First-principles data

bare, unpassivated (110) RuAl, Ru atom (bonded to 4 O, and to 2 Al and 2 Ru of the surface) of intact adsorbed RuO4, 1.00 nm⁻² coverage by PBEsol ΔSCF on r²SCAN+rVV10 geometries (remark: not checked against measurements; partly dissociated, with a bond stretched by over 18%; at best metastable, as a reacted form is lower; less sure for a transition metal in a compound) => core-level Ru 3d5/2 binding-energy shift (relative to Ru bonded to 4 O in gaseous RuO4, after adding the adsorbate-free surface's work function) -10.50 eV